First-principles data

| compound | system | method | smallest eigenvalue of the on-site force-constant matrix of Pd [eV/Å²] | intermediate principal on-site spring constant k_mid of palladium [eV/Å²] | maximum principal value of the onsite force-constant tensor Φii of the palladium atom [eV/Å²] |
|---|---|---|---|---|---|
| aluminum nitride AlN | Pd atom occupying an Al lattice site (Pd_Al), neutral, 3 unpaired electrons | HSE06 | 11.9 | 12.9 | 12.9 |